First-principles data

| compound | functional | remark | decadic logarithm of the reaction rate constant in cm³ per molecule per second at 100 °C in the high-pressure limit | decadic logarithm of the reaction rate constant in cm³ per molecule per second at 200 °C in the high-pressure limit | decadic logarithm of the reaction rate constant in cm³ per molecule per second at 300 °C in the high-pressure limit | decadic logarithm of the reaction rate constant in cm³ per molecule per second at 400 °C in the high-pressure limit |
|---|---|---|---|---|---|---|
| gas-phase ligand exchange Ir(C2H4)2Cp + AlCl3 → Ir(C2H4)2Cl + AlCpCl2 | transition-state theory with Eckart tunneling on r2SCAN-D4//ωB97X-D3(BJ) | not checked against measurements; in ωB97M-V at 300 °C it's limited by the products' separation, so only an upper bound; a lower saddle may exist; the pair may be trapped as a complex | -29.6 | -25.0 | -22.0 | -19.9 |